1. orthorhombic palladium nickel silicide (PdNiSi2) in Pmc21, -0.8% uniaxial strain along [100]: DFT-PBEsol (remark: doubtful) elastic strain energy 0.311 meV per atom
2. rutile GeO2, +2% uniaxial strain along [100]: rigid-ion Morse (force field) elastic strain energy 3.833 meV per atom, uniaxial normal stress (compression negative) 6.510 GPa
3. trigonal cesium gold sulfide (Cs4Au6S5) in P31m, +3% biaxial strain in the (0001) plane: PET-MAD-S 1.6+D3(BJ) (machine-learned potential) elastic strain energy 3.401 meV per atom, avg. in-plane stress (+ = tension) 0.572 GPa
4. Zn3SSeTe in P3m1, +1.5% biaxial strain in the (0001) plane: PET-OMat-S (machine-learned potential) elastic strain energy 3.493 meV per atom, avg. in-plane stress (+ = tension) 1.512 GPa
5. tetragonal potassium sodium scandium fluoride (K2NaScF6) in P4/mmm, +1.6% biaxial strain in the (110) plane, other dimensions held: PET-OMat-S (machine-learned potential) elastic strain energy 2.541 meV per atom, avg. in-plane stress (+ = tension) 1.502 GPa
6. cubic aluminum gallium phosphide (AlGa3P4) in P-43m, -3% biaxial strain in the (001) plane: DFT-PBEsol elastic strain energy 16.92 meV per atom, avg. in-plane stress (+ = tension) -4.533 GPa
7. tetragonal Ag-In-Sn compound Ag6InSn in P4/mmm, +1% biaxial strain in the (100) plane: DFT-PBE elastic strain energy 0.447 meV per atom, avg. in-plane stress (+ = tension) 0.341 GPa
8. rhombohedral InGaSeTe in R3m, +1.5% biaxial strain in the (0001) plane, other dimensions held: PBE+D3(BJ) elastic strain energy 3.041 meV per atom, avg. in-plane stress (+ = tension) 1.140 GPa